Simulation summary

Calculations on neutral interstitial In in Al5InAs5Sb (space group Cm, #8) (36-atom cell, from the pure elements) with DFT-LDA (remark: doubtful: it includes the strain energy of another functional's geometry) yield an energy of formation of 2.27 eV.
With r2SCAN+D3(BJ), we obtain for Ni5SiSe2 (space group I4/mmm) a cell parameter a of 3.531 angstrom, a c-axis lattice parameter of 17.64 angstrom, a volumetric mass density of 7.241 g/cc, a mean NN distance of 2.343 angstrom and a mean nearest-neighbour (NN) distance of selenium for a coordination number of 4 of 2.315 angstrom.